First-principles data

r²SCAN predicts that a 2D form of Sn3S4Se2 (in-plane strain: +1.5%, biaxial) has an IP of 6.64 eV. PBEsol gives NpPt2Ge2 [I4/mmm] (remark: not the ground state) a mass density of 14.41 g cm⁻³, a ⟨dNN⟩ of 2.590 Å, a cell parameter a of 4.103 Å, a cell length c of 10.57 Å and an average distance from the Pt site to its 4 nearest neighbors of 2.509 Å. rVV10 gives YGaI2Cl2 [P-1] a calculated band-gap energy of 1.70 eV. LAK predicts that Co2ZnSn4 [R-3m] has a N(E) within ~0.2 eV of EF of 0.447 states/eV per atom.